Calculated properties

| Formula | Symmetry | System | Method | Remark | Result | experimental value |
|---|---|---|---|---|---|---|
| PbSiF6 | R-3m | - | HSE06+D3 | - | formation energy -3.04 eV per atom | - |
| LaAl2 intermetallic | P6/mmm, No. 191 | - | r2SCAN | - | density 4.15 g/cm³; cohesive energy 4.22 eV/atom; states at Fermi level 0.525 per eV per atom | LaAl2 (Fd-3m): density = 4.74 g/cm³ (X-ray density) |
| In2ZrI6 | P21/c | interstitial H | r²SCAN+rVV10, against HSE06's band edges | - | defect's donor level, below the conduction-band bottom 1.05 eV; interstitial hydrogen's acceptor level above the valence-band top 0.81 eV; defect's deepest level, from the nearer band edge 0.81 eV | - |
| dysprosium cobalt silicide (DyCoSi) | Pnma, No. 62 | - | r2SCAN | 4f moments left out | magnetisation 0.00 T; size of the spin polarisation at Fermi level 0.0 %; lead of parallel spins over the best other order -31 meV per magnetic atom | - |
| Ir4Cd2B3 | Amm2 | - | r²SCAN+rVV10 | - | formation energy -0.21 eV per atom | - |
| rubidium beryllium vanadium oxide (RbBeVO4) | F-43m, No. 216 | - | r2SCAN | - | calculated least direct gap 3.91 eV | - |
| Ba3NiCu2 intermetallic | P6_3/mmc, No. 194 | - | r2SCAN | - | formation energy 0.04 eV per atom | - |
| F\|Si3\|CH3 at +2.1% strain with 17×10¹² holes per cm² | - | - | VASP (PBE, rigid bands) | - | Stark shift of the gap 15 meV | - |
| titanium niobium ruthenium germanide (TiNb2Ru5Ge2) | R-3m, No. 166 | - | r2SCAN | - | volume 14.5 Å³ per atom | - |
| yttrium palladium germanide (YPd2Ge2) | I4/mmm, No. 139 | (103) facet | RPBE | - | adsorption energy of whole H2 in RPBE -0.08 eV | - |
| GeO | P2_1/c, No. 14 | - | vdW-DF3-opt2 | - | net magnetic moment 0.00 μB per atom | - |
| lithium erbium chloride (Li3ErCl6) | P321, No. 150 | - | r²SCAN+rVV10 | - | density 3.21 g/cm³; energy above competing phases 8 meV/atom | - |
| GaAs:Be (N_Be = 10^18.5 cm⁻³, T_growth = 520 °C, anion share = 0.5) | - | - | VASP (PBEsol) | in holes, at the solubility limit | log10 of the doping limit per cm³ 20.38 | - |
| WS2:Nb (N_Nb = 10^20.7 cm⁻³, T_growth = 900 °C, anion share = 1) | - | - | HSE06 defect energies with mass action | an upper limit | log10 of the compensating charge per cm³ 12 | - |
| F on Si(111) at +2% strain | - | - | PBEsol | - | grafting energy -0.806 eV per site | - |
| L12 Ir3Sc | - | - | r2SCAN | - | volume 15.0 Å³ per atom | - |